gaseous Ir(C5Me5)(CO)2, name: dicarbonyl(pentamethylcyclopentadienyl)iridium
functional: ωB97M-V//ωB97X-D3(BJ)
remark: not checked against measurements; the ion is at best metastable
vertical detachment energy (VDE) of the anion: 0.90 eV

gaseous RuF2(NH2), name: amidodifluororuthenium
functional: r2SCAN-D4//ωB97X-D3(BJ)
remark: not checked against measurements
vertical detachment energy (VDE) of the anion: 1.98 eV